Calculated properties

Crystal & Space group & Theory & Incompressibility [GPa] \\
\hline
monoclinic Y$_{2}$GeSiO$_{7}$ & #8 & SevenNet-0+D3(BJ) (machine-learned potential) & 129 \\
tetragonal In$_{2}$GaBAs$_{4}$ & #82 & PET-OMAD-S (machine-learned potential) & 69 \\